First-principles data

HSE06 hybrid DFT predicts that interstitial ruthenium (Ru_{i}) in alpha-aluminum oxide (R-3c) (charge +1, spin 1/2, about Ci symmetry, nucleus: O with 4 Al at 1.85 to 1.99 Å, 4.69 Å from the atom with the most spin, mean of 2 alike) has a ¹⁷O principal hyperfine coupling constant (smallest in magnitude) of -3.87 MHz, a ¹⁷O A-tensor eigenvalue of intermediate magnitude of -3.88 MHz, a ¹⁷O principal hyperfine coupling constant (largest in magnitude) of -5.60 MHz and a core-polarization contribution to the ¹⁷O isotropic hyperfine coupling constant of 0.29 MHz.

HSE06 hybrid DFT gives a substitutional aluminum impurity at the zirconium site neighboring a substitutional aluminum impurity at the hafnium site (AlZr–AlHf) in HZO (HfZrO4) (Pc) (polar orthorhombic phase, Hf and Zr in alternate (001) planes, charge -1, spin 1/2, about C1 symmetry, nucleus: O with 2 Zr at 2.00 to 2.10 Å and 1 Hf at 2.03 Å, 2.83 Å from the atom with the most spin) (remark: this charge is never the stable one) a ¹⁷O principal hyperfine coupling constant (smallest in magnitude) of -0.32 MHz, a ¹⁷O A-tensor eigenvalue of intermediate magnitude of -0.42 MHz, a ¹⁷O principal hyperfine coupling constant (largest in magnitude) of -9.77 MHz and a core-polarization contribution to the ¹⁷O isotropic hyperfine coupling constant of 2.35 MHz.